orthorhombic CaNb2O6 [Pnma] by r2SCAN → magnetic moment 0.0 μB per atom
monoclinic LaSc15Ta16O64 [C2] by r2SCAN → magnetic moment 0.0 μB per atom
LaGaSe2 [R-3m] by r2SCAN+rVV10 → density 5.23 g/cm³, energy above competing phases 207 meV/atom, cohesive energy 4.59 eV/atom
trigonal MgCd5P2Cl6 [P-3m1] by r2SCAN+rVV10 → shear modulus 14 GPa, Young's modulus 39 GPa